compound  system  theory  remark  interaction energy (0.45 Å apart) [eV]  interaction energy (0.5 Å apart) [eV]  interaction energy (0.6 Å apart) [eV]  interaction energy (0.7 Å apart) [eV]  interaction energy (0.8 Å apart) [eV]  interaction energy (0.9 Å apart) [eV]
an isolated pair of neutral Hf and Au atoms  lowest electronic state found, relative to the separate atoms  scalar-relativistic ωB97M-V  not checked against measurements  7521.0  5292.2  2677.0  1463.6  836.5  492.8